Simulation summary

compound & space group & system & method & remark & result \\
\hline
an N dangling bond (backed by two Si) near the interface of Si3N4 on the polar faces of Al0.25Ga0.75N & - & 5.5 Å into the amorphous Si3N4 from interface 1, the metal face, (0001), of Al0.25Ga0.75N against Si3N4, total charge 0, reaction: N• + H2 → N-H + H & HISS & one path at one site in one model; an end point may not be fully relaxed; more than one step, with one saddle converged; not checked against measurements & TS energy referenced to the separated reactants, neutral dangling bond and gas-phase H$_{2}$ 1.19 eV \\
an O vacancy with added N near the interface of amorphous Al2O3 on amorphous InGaZn4O7 & - & 5.2 Å into the amorphous Al2O3 from interface 1 & HSE06 & one site in one model & spin-only total magnetic moment of the supercell, charge state +1 0.00 μ_B; N–O bond length, the shortest bond of the N atom, in charge state +1 1.54 Å; IAO partial charge on N (charge state +1) -0.67 e \\
a-InGaZnO$_{4}$ & - & O atom (bonded to 3 Ga; 2.62 Å from the defect) at interstitial H (charge -1; as H on metal; nearest metals Zn at 1.6 Å, Ga at 1.8 Å, Ga at 2.7 Å, In at 3.1 Å and Ga at 3.3 Å) & r2SCAN & not checked against measurements; a learned potential made the glass; usually not the lowest form at this charge; without the cell's charged background, about 0.2 eV higher per unit of positive charge; with the core hole its sign may differ & O 1s binding energy shift without final-state effects, relative to the O average in the defect-free film 0.40 eV; initial-state O 1s core-level shift (CLS) from the same atom's binding energy in the pristine structure -0.34 eV \\
Ga(acac)3 adsorbed on bare Cu(111) & - & coverage 0.67 per nm², intact & r²SCAN+rVV10 & - & net atoms-in-molecules (Bader) charge on the adsorbate -0.12 e; work function shift upon adsorption -1.72 eV \\
bare Mo(110) versus amorphous SiO2 with 4.1 OH per nm² & - & initial uptake of Mo(CO)6 after the inhibitor 1,3-dimethylimidazol-2-ylidene (100 Pa; a full layer wherever it stays), precursor at 10 Pa & transition-state theory on r²SCAN+rVV10 (no better than guessing on published processes) & this method missed its lab check on sticking probabilities; first steps on ideal surfaces, not a film's selectivity; one patch of a glass that a learned potential made; the slab has a lower form; this approach missed its lab check on selectivity; uptake on Mo(110) may be too high; uptake on SiO2 may be too high & orders of magnitude by which uptake on Mo(110) is faster than on SiO$_{2}$ at 150 °C -8.1; orders of magnitude by which uptake on Mo(110) is faster than on SiO$_{2}$ at 250 °C -7.2; orders of magnitude by which uptake on Mo(110) is faster than on SiO$_{2}$ at 350 °C -7.0 \\
the gas-phase reaction Mg(OEt)2 → Mg(OEt) + OEt & - & - & r²SCAN-D4//PBE0-D3(BJ) & not checked against measurements & DH_298 (bond dissociation enthalpy) 361.6 kJ mol⁻¹ \\
dried a-SiO$_{2}$ with strained, exposed Si atoms and 1.4 free OH groups per nm² & - & B atom (in BCl2; bonded to 2 Cl, and to O of the surface) of reacted BCl3 (split into BCl2 (on O) and Cl (on Si)), coverage 0.69 per nm² & PBEsol ΔSCF on r²SCAN+rVV10 geometries & not checked against measurements; one small patch, and a learned potential made the glass; the surface is metastable, as it has a lower form; other products may be lower & XPS chemical shift of B 1s vs. B bonded to 3 Cl in BCl$_{3}$(g) -0.79 eV \\
a-Si$_{3}$N$_{4}$ with an areal density of 4.3 per nm² for NH$_{2}$ and 4.3 per nm² for NH & - & reaction N-H* + Ru(cymene)(chd) → N-Ru(cymene)(chd·H)* (Ru(cymene)(chd) = (1,3-cyclohexadiene)(p-cymene)ruthenium) at a full inhibitor layer of acetic acid (bound by AcOH + NH2* → C2H3O2* + NH3; 4.3 per nm²), less one molecule per cell,, 1.16 nm² cell, gas at 10 Pa & transition-state theory on ωB97M-V//r²SCAN+rVV10 & not checked against measurements; a spectator ligand has slipped on or left its metal; an unconfirmed saddle; its edge-sharing tetrahedra may be unusually reactive; one patch of a glass that a learned potential made; the slab has a lower form; with estimated vibrations & Arrhenius activation energy at 250 °C, relative to the adsorbed state 2.56 eV; base-10 logarithm of the unimolecular rate constant from the adsorbed state in s⁻¹ at 250 °C -10.4; log k$_{b}$ (base 10, backward reaction, s⁻¹) at 250 °C 3.0; log10 of the forward rate per site in s⁻¹ at 250 °C, ignoring the reverse reaction -14.1 \\
V_O in amorphous In-Ga-Zn-O (In:Ga:Zn = 5:1:3 at. ratio) & - & mean over O sites bonded to 4 In & r2SCAN & a learned potential made the glass; not checked against measurements & relative site energy versus the average O site (q = +2) -0.09 eV \\
polar orthorhombic (Pca21) HfO2 with Lu on 3.12% of the cation sites and Ta on 3.12% of the cation sites & - & stress-free, one quasi-random Hf30LuTaO64 cell & HSE06 & not checked against measurements & calculated band gap (counting any defect levels) 5.41 eV \\
the gas-phase oxidative addition PtCl2(CO) + SiH4 → PtH(SiH3)Cl2(CO) & - & - & CCSD(T)//ωB97X-D3(BJ) & the same calculation in ωB97M-V missed its lab check on transition metals' reaction enthalpies; a species has a lower, rearranged form; the bond is only partly broken in the product & ΔH$_{r}$(T = 298 K) -130.9 kJ mol⁻¹ \\
gaseous NbFCl2⁻ & - & anion of: dichlorofluoroniobium & ωB97M-V//ωB97X-D3(BJ) & - & multiplicity of the electronic ground state 4 \\
amorphous Ta2O5 with 4.7 OH per nm² & - & reaction O-H* + Hf(MeCp)2Me(OMe) → O-Hf(MeCp)2(OMe)* + CH4 (Hf(MeCp)2Me(OMe) = methoxo(methyl)bis(methylcyclopentadienyl)hafnium), 1.27 nm² cell & r²SCAN+rVV10 & one patch of a glass that a learned potential made; the slab has a lower form & Bader charge of the reacting O atom at the transition state -1.26 e; Bader charge of the reacting H atom at the transition state 0.54 e; Bader charge of the reacting Hf atom at the transition state 2.31 e; Bader charge of the reacting C atom at the transition state -0.47 e \\
reaction GeH$_{2}$(NH$_{2}$)(g) → GeH$_{2}$(g) + NH$_{2}$(g) & - & - & B2GP-PLYP-D3(BJ)//ωB97X-D3(BJ) & not checked against measurements & energy required to break the bond at T = 0 K 2.57 eV \\
layer of Al adatoms on the Al/Ir-terminated (110) surface of IrAl & - & 1.02 nm² cell & rev-vdW-DF2 & - & WF at 1.0 per nm² 4.76 eV; mean net charge per adsorbate from Bader analysis, coverage 1.0 per nm² 1.16 e; WF at 3.9 per nm² 4.16 eV; mean net charge per adsorbate from Bader analysis, coverage 3.9 per nm² 1.07 e; WF at 9.8 per nm² 4.29 eV; mean net charge per adsorbate from Bader analysis, coverage 9.8 per nm² 0.59 e \\
Ir(CH$_{2}$CHCH$_{2}$)$_{2}$(CH$_{2}$CCH$_{2}$)(a) → Ir(CH$_{2}$CHCH$_{2}$)$_{2}$(a) + CH$_{2}$CCH$_{2}$(a) on the iridium (111) surface & - & - & harmonic transition-state theory on optB88-vdW//rev-vdW-DF2 & the same calculation in rev-vdW-DF2 missed its lab check on barriers; only an estimate, as no saddle converged; further bonds break past the saddle & 200 °C forward rate constant, log10(k/s⁻¹) 12.2; 300 °C forward rate constant, log10(k/s⁻¹) 12.3; 400 °C forward rate constant, log10(k/s⁻¹) 12.3; log10 of the reverse rate coefficient in s⁻¹ per surface site at 300 °C, for unit coverages of the reacting species 9.3 \\
monoclinic ZrO2 & P21/c & Re on Zr's site, net spin 3 μB at charge 0 and 2 μB at charge -1 & HSE06 + one-dimensional multiphonon theory & near or past the s-wave limit, so it only shows fast capture; such values missed their lab check badly, and real capture can be far faster & direct nonradiative multiphonon electron capture cross section at T = 300 K, initial charge state 0 3e-14 cm²; direct nonradiative multiphonon electron capture cross section at T = 150 K, initial charge state 0 4.5e-14 cm²; direct nonradiative multiphonon electron capture cross section at T = 450 K, initial charge state 0 2.2e-14 cm²; electron capture coefficient C$_{n}$ at 300 K by direct multiphonon capture, initial charge state 0 2e-07 cm³/s; E$_{σ}$ for electron capture near 300 K, initial charge state q = 0 -0.02 eV \\
dissociation of Mo(HCl)(NH$_{2}$)Cl* into Mo(NH$_{2}$)Cl* and HCl* on Mo/N-terminated β-Mo$_{2}$N(001) & - & - & RPBE//rev-vdW-DF2 & this method puts whole depositions too far uphill; the program warned about an electronic state & ΔE$_{r}$ (each adsorbed species calculated separately) 0.12 eV \\
aq. reaction producing SiH$_{3}$Cl + SiH$_{4}$ from HCl + Si$_{2}$H$_{6}$ & - & undissociated molecules at 1 mol/L in pure water, no explicit solvent & r²SCAN-D4/SMD//B3LYP-D4 & checked against only a few measurements & Δ$_{r}$G(25 °C) -81.3 kJ mol⁻¹ \\
single Sn atom on free-standing monolayer 1H-MoSe$_{2}$ with a V_MoSe3 vacancy complex (one Mo and three neighbouring Se, cut from the upper face) & - & - & rev-vdW-DF2 on r²SCAN+rVV10 geometries & the same calculation in r2SCAN+rVV10 missed its lab check & −ΔE$_{ads}$ at the most stable site, relative to the free atom 3.27 eV; energy of the most strongly bound site measured from the adatom state on the pristine sheet -2.16 eV \\
the reaction SiH2Cl2* → SiHCl2* + H* on Si-terminated CoSi2(111) & - & - & rev-vdW-DF2 & this method missed its lab check; the saddle is mainly another motion than the bond's breaking & activation barrier relative to the adsorbed reactant 0.35 eV; apparent activation barrier, referenced to the gas-phase reactant -0.01 eV \\
3C-SiC & F-43m & P on Si's site & HSE06 & a further charge may be stable; this method missed its lab check & highest thermodynamically stable charge state 1 e; lower limit of the stable charge states 0.00 e \\
isolated Co⁰–Te⁰ atom pair & - & lowest electronic state found, relative to the separate atoms & scalar-relativistic Hartree-Fock & not checked against measurements & two-body interaction energy at 1.3 Å separation 46.47 eV; two-body interaction energy at 1.4 Å separation 30.95 eV; two-body interaction energy at 1.5 Å separation 20.36 eV; two-body interaction energy at 1.6 Å separation 13.32 eV; two-body interaction energy at 1.8 Å separation 5.384 eV; two-body interaction energy at 2 Å separation 1.797 eV \\
an extra Ru atom in amorphous HfAl2O5 & - & charge +2, mean over cells & HSE06 on r²SCAN geometries & not checked against measurements; a learned potential made the glass; an electronic state is unsure & ΔE‡ for 10 Å migration from the lowest-energy site 3.41 eV \\